{"formula": "In3AsSb2", "sg": "I-4m2", "case": "+1.5% biaxial strain parallel to (001)", "xc": "DFT (PBEsol)", "strain normal to the (001) plane [%]": -1.739}
{"formula": "In2GaPAs2", "sg": "Cm", "case": "uniaxial strain ε = +1% along [001]", "xc": "MACE-MPA-0 (machine-learned potential)", "volume [Å³/atom]": 26.7}
{"formula": "TiMn2", "sg": "P63/mmc", "case": "+2% biaxial strain in the (0001) plane", "xc": "DFT (PBE)", "density of states within about 0.4 eV of the Fermi level [states/eV per atom]": 1.327}
{"formula": "ordered Sn0.125Ge0.125Si0.75", "sg": "P-42m", "xc": "r2SCANh", "computed smallest direct gap [eV]": 0.763}
{"formula": "ordered AlP0.25As0.75", "sg": "Pmm2", "case": "under biaxial strain of +2.25% in the (001) plane, other dimensions fixed", "xc": "r2SCAN meta-GGA", "computed smallest direct gap [eV]": 1.738}
{"formula": "ordered In1.5Ga0.5O3", "sg": "R3", "case": "-2% biaxial strain parallel to (0001)", "xc": "DFT (PBE)", "volume [Å³/atom]": 12.1}
{"formula": "MgSiCSe", "sg": "R3m", "case": "on the lattice of MgGeCSe", "xc": "DFT (PBEsol)", "remark": "doubtful", "mean distance from the Si site to its first shell of neighbours [Å]": 1.713}
{"formula": "CSiO4", "sg": "F-43m", "xc": "AM05", "elastic constant C11 [GPa]": 220.0, "elastic constant C12 [GPa]": 147.3}